First-principles data

1. Ta(NH)F2*-to-Ta(HF)NF* step on an ε-TaN(10-11) slab terminated by N atoms: rev-vdW-DF2 d(N–H) at the transition state for the bond being cleaved 3.03 Å, TS F···H distance (bond formation) 0.94 Å, magnitude of the TS imaginary frequency with the slab atoms held fixed 175 cm-1, total net Bader charge of the adsorbed species in the TS geometry 0.12 e, ZPE(TS) − ZPE(reactant state) -0.05 eV
2. reaction of adsorbed Mo(NH2)Cl3 to form adsorbed Mo(HCl)(NH)Cl2 at the molybdenum/nitrogen-terminated (001) face of beta-phase Mo2N: rev-vdW-DF2 d(N–H) at the transition state for the bond being cleaved 1.90 Å, TS Cl···H distance (bond formation) 1.34 Å, magnitude of the TS imaginary frequency with the slab atoms held fixed 129 cm-1, total net Bader charge of the adsorbed species in the TS geometry -0.90 e, ZPE(TS) − ZPE(reactant state) -0.19 eV
3. bond scission of adsorbed CHNHC that gives CHNC* and H* on iridium (111): rev-vdW-DF2 d(N–H) at the transition state for the bond being cleaved 1.51 Å, magnitude of the TS imaginary frequency with the slab atoms held fixed 1034 cm-1, total net Bader charge of the adsorbed species in the TS geometry -0.48 e, ZPE(TS) − ZPE(reactant state) -0.20 eV
4. the reaction Ti(NH3)I* → Ti(NH2)(HI)* on N/Ti-terminated TiN(100): rev-vdW-DF2 (remark: the barrier may be too low, as DFT didn't follow the whole path) d(N–H) at the transition state for the bond being cleaved 2.65 Å, TS I···H distance (bond formation) 1.66 Å, magnitude of the TS imaginary frequency with the slab atoms held fixed 356 cm-1, total net Bader charge of the adsorbed species in the TS geometry 0.54 e, ZPE(TS) − ZPE(reactant state) -0.24 eV